r2SCAN meta-GGA run on tetragonal LaScCu2 (space group #123) finished: calculated electronic band gap = 0.00 eV
r2SCAN meta-GGA run on tetragonal LaPdAsO (space group #129) finished: La 5d orbital occupancy per atom = 1.4, barycentre of the filled part of the La 5d band referenced to the Fermi energy = -4.18 eV, La 4f orbital occupancy per atom = 0.2, barycentre of the filled part of the La 4f band referenced to the Fermi energy = -3.34 eV, Pd 4d orbital occupancy per atom = 9.2, barycentre of the filled part of the Pd 4d band referenced to the Fermi energy = -3.78 eV